At the PBEsol level, SrMgNiPdSi2 (Cm) shows a volume of 18.2 Å³/atom.
At the sX-LDA level, C4H4Cl2 (P-1) (under an applied pressure of 1.5 GPa) shows a theoretical smallest direct gap of 3.103 eV.
At the r2SCAN level, Nb4WCr3N4 (Amm2) ([100] axis strained uniaxially by -0.5%) shows a longest distance from N to its first shell of neighbours of 2.347 Å and a mean transverse strain of 0.136 %.
At the LDA level, C12H24N2Te2 (P-1) (remark: doubtful: it includes the strain energy of another functional's geometry) shows an energy of formation of -0.22 eV/atom.